Calculated properties

We ran rev-vdW-DF2 on the reaction HCl* → Cl* + H* on Si-terminated tetragonal MoSi2(112) precovered with 8.1 Cl per nm² (1.24 nm² cell) (remark: the layer has a lower arrangement that the search missed; the surface itself rearranges; counts from the reactant's rearranged layer; the top may be too high, as its layer is in a higher form than the reactant's; may include a further rebuilding of the surface) and found that its d(Cl–H) at the transition state for the bond being cleaved is 1.58 Å, its absolute value of the transition-state imaginary frequency, frozen slab is 857 1/cm, its Q_ads^TS (Bader, net) is -0.33 e and its zero-point vibrational energy correction to the forward reaction barrier is -0.09 eV.
We ran rev-vdW-DF2 on the reaction HCl* → Cl* + H* on Al/Ni-terminated NiAl(110) precovered with 8.5 O per nm² (0.94 nm² cell) (remark: the barrier may be too high, as the path starts above the reactants' lowest state; the surface itself rearranges; the layer rearranges into a higher form than its reference, and a lower one may exist) and found that its d(Cl–H) at the transition state for the bond being cleaved is 1.38 Å, its absolute value of the transition-state imaginary frequency, frozen slab is 35 1/cm, its Q_ads^TS (Bader, net) is -0.15 e and its zero-point vibrational energy correction to the forward reaction barrier is -0.04 eV.